Task: estimate the GGA-PBE result for TaNbC2 (P-6m2).
Answer: bulk modulus B 282 GPa

Task: estimate the MACE-MPA-0 (machine-learned potential) result for Cd2Al3InO8 (R-3m).
Answer: bulk modulus B 152 GPa

Task: estimate the MACE-MPA-0 (machine-learned potential) result for NiRu3GeSi (Pmn21).
Answer: bulk modulus B 237 GPa

Task: estimate the Stillinger-Weber (force field) result for Hg3Zn3TeSe5 (P31m).
Answer: bulk modulus B 59 GPa

Q: What does AM05 give for Al3N2P (P3m1)?
A: The bulk modulus B is 124 GPa.

Task: estimate the SevenNet-0 (machine-learned potential) result for Fe3Co4Ni5 (Pm).
Answer: bulk modulus B 147 GPa

Task: estimate the SevenNet-l3i5 (machine-learned potential) result for SnPb2SiO8 (P2).
Answer: bulk modulus B 147 GPa

Q: What does SevenNet-l3i5 (machine-learned potential) give for SnSiO4 (P2)?
A: The bulk modulus B is 23 GPa.

Task: estimate the PET-OMat-S (machine-learned potential) result for Hf4Nb2C3N3 (Pm).
Answer: bulk modulus B 251 GPa

Q: What does PET-OMAD-S (machine-learned potential) give for Cd3Hg3Se5Te (P3m1)?
A: The bulk modulus B is 48 GPa.

Q: What does GGA-PBEsol give for In5P4Sb (I-4m2)?
A: The bulk modulus B is 60 GPa.

Q: What does MACE-MPA-0+D3(BJ) (machine-learned potential) give for 3C-SiC (F-43m)?
A: The bulk modulus B is 222 GPa.
In the lab, it shows a bulk modulus of 220 GPa (β).

Q: What does PET-OMat-S (machine-learned potential) give for zinc-blende SiGe?
A: The bulk modulus B is 72 GPa.

Q: What does GGA-PBE give for cuprite-type Ag2O?
A: The bulk modulus B is 70 GPa.

Task: estimate the SevenNet-l3i5 (machine-learned potential) result for zinc-blende HgSe (F-43m).
Answer: bulk modulus B 43 GPa
Experimentally, it has a bulk modulus of 53.8 GPa.

Q: What does MACE-MPA-0 (machine-learned potential) give for In2CS (R3m)?
A: The bulk modulus B is 26 GPa.